Crystal & Symmetry & Functional & Result \\
\hline
ThYB₅ & No. 62 & r²SCAN, quasi-harmonic to first order & mean linear thermal expansion at 300 K by r2SCAN 5.8 10⁻⁶/K; mean linear thermal expansion from 300 to 1000 K by r2SCAN 7.5 10⁻⁶/K; mean Grüneisen parameter at 300 K by r2SCAN 1.12; thermal pressure coefficient at 300 K by r2SCAN 2.36 MPa/K \\
cubic tricopper arsenide & - & r²SCAN, quasi-harmonic to first order & mean linear thermal expansion at 300 K by r2SCAN 18.1 10⁻⁶/K; mean Grüneisen parameter at 300 K by r2SCAN 2.08; thermal pressure coefficient at 300 K by r2SCAN 6.01 MPa/K \\
YCoC & P42/mmc & r²SCAN, quasi-harmonic to first order & mean linear thermal expansion at 300 K by r2SCAN 5.7 10⁻⁶/K; mean linear thermal expansion from 300 to 1000 K by r2SCAN 6.7 10⁻⁶/K; mean Grüneisen parameter at 300 K by r2SCAN 1.01; thermal pressure coefficient at 300 K by r2SCAN 2.23 MPa/K \\
Al₄B₆O₁₅ & No. 146 & r²SCAN, quasi-harmonic to first order & mean linear thermal expansion at 300 K by r2SCAN 4.1 10⁻⁶/K; mean linear thermal expansion from 300 to 1000 K by r2SCAN 5.9 10⁻⁶/K; mean Grüneisen parameter at 300 K by r2SCAN 0.54; thermal pressure coefficient at 300 K by r2SCAN 1.24 MPa/K \\
TiPt₂O₆ & No. 162 & r²SCAN, quasi-harmonic to first order & mean linear thermal expansion at 300 K by r2SCAN 5.3 10⁻⁶/K; mean linear thermal expansion from 300 to 1000 K by r2SCAN 6.9 10⁻⁶/K; mean Grüneisen parameter at 300 K by r2SCAN 1.23; thermal pressure coefficient at 300 K by r2SCAN 3.47 MPa/K \\
Re₆Sr₄O₁₉ & No. 197 & r²SCAN, quasi-harmonic to first order & mean linear thermal expansion at 300 K by r2SCAN 4.8 10⁻⁶/K; mean linear thermal expansion from 300 to 1000 K by r2SCAN 5.7 10⁻⁶/K; mean Grüneisen parameter at 300 K by r2SCAN 0.78; thermal pressure coefficient at 300 K by r2SCAN 1.85 MPa/K \\
CoNd₂Ge₂ & No. 12 & r²SCAN, quasi-harmonic to first order & mean linear thermal expansion at 300 K by r2SCAN 10.7 10⁻⁶/K; mean linear thermal expansion from 300 to 1000 K by r2SCAN 10.8 10⁻⁶/K; mean Grüneisen parameter at 300 K by r2SCAN 1.18; thermal pressure coefficient at 300 K by r2SCAN 2.17 MPa/K \\
Ni₂MnGe₃ & No. 62 & r²SCAN, quasi-harmonic to first order & mean linear thermal expansion at 300 K by r2SCAN 13.2 10⁻⁶/K; mean linear thermal expansion from 300 to 1000 K by r2SCAN 13.9 10⁻⁶/K; mean Grüneisen parameter at 300 K by r2SCAN 1.59; thermal pressure coefficient at 300 K by r2SCAN 4.42 MPa/K \\
ZnRh2O4 & Fd-3m & r²SCAN, quasi-harmonic to first order & mean linear thermal expansion at 300 K by r2SCAN 5.2 10⁻⁶/K; mean linear thermal expansion from 300 to 1000 K by r2SCAN 6.6 10⁻⁶/K; mean Grüneisen parameter at 300 K by r2SCAN 1.09; thermal pressure coefficient at 300 K by r2SCAN 3.03 MPa/K \\
ZrMo2N4 & Cc & r²SCAN, quasi-harmonic to first order & mean linear thermal expansion at 300 K by r2SCAN 3.8 10⁻⁶/K; mean linear thermal expansion from 300 to 1000 K by r2SCAN 4.9 10⁻⁶/K; mean Grüneisen parameter at 300 K by r2SCAN 1.16; thermal pressure coefficient at 300 K by r2SCAN 2.87 MPa/K \\
Tm3Au3Sb4 & I-43d & r²SCAN, quasi-harmonic to first order & mean linear thermal expansion at 300 K by r2SCAN 13.7 10⁻⁶/K; mean linear thermal expansion from 300 to 1000 K by r2SCAN 13.9 10⁻⁶/K; mean Grüneisen parameter at 300 K by r2SCAN 2.15; thermal pressure coefficient at 300 K by r2SCAN 3.69 MPa/K \\
ScSbO4 & Pnc2 & r²SCAN, quasi-harmonic to first order & mean linear thermal expansion at 300 K by r2SCAN 4.2 10⁻⁶/K; mean linear thermal expansion from 300 to 1000 K by r2SCAN 5.7 10⁻⁶/K; mean Grüneisen parameter at 300 K by r2SCAN 0.89; thermal pressure coefficient at 300 K by r2SCAN 2.30 MPa/K \\
Pb2Sb2O7 & Ima2 & r²SCAN, quasi-harmonic to first order & mean linear thermal expansion at 300 K by r2SCAN 4.3 10⁻⁶/K; mean linear thermal expansion from 300 to 1000 K by r2SCAN 5.3 10⁻⁶/K; mean Grüneisen parameter at 300 K by r2SCAN 0.68; thermal pressure coefficient at 300 K by r2SCAN 1.58 MPa/K \\
LaSbSiO₆ & No. 188 & r²SCAN, quasi-harmonic to first order & mean linear thermal expansion at 300 K by r2SCAN 4.1 10⁻⁶/K; mean linear thermal expansion from 300 to 1000 K by r2SCAN 5.4 10⁻⁶/K; mean Grüneisen parameter at 300 K by r2SCAN 0.85; thermal pressure coefficient at 300 K by r2SCAN 1.94 MPa/K \\
Al₂NiDy₂Sr₄O₁₁ & No. 12 & r²SCAN, quasi-harmonic to first order & mean linear thermal expansion at 300 K by r2SCAN 10.6 10⁻⁶/K; mean linear thermal expansion from 300 to 1000 K by r2SCAN 12.0 10⁻⁶/K; mean Grüneisen parameter at 300 K by r2SCAN 1.71; thermal pressure coefficient at 300 K by r2SCAN 4.48 MPa/K; thermal expansion along a at 300 K by r2SCAN 12.0 10⁻⁶/K; thermal expansion along b at 300 K by r2SCAN 10.9 10⁻⁶/K \\
AlCrVTi & No. 216 & r²SCAN, quasi-harmonic to first order & mean linear thermal expansion at 300 K by r2SCAN 8.8 10⁻⁶/K; mean linear thermal expansion from 300 to 1000 K by r2SCAN 9.5 10⁻⁶/K; mean Grüneisen parameter at 300 K by r2SCAN 1.28; thermal pressure coefficient at 300 K by r2SCAN 3.13 MPa/K \\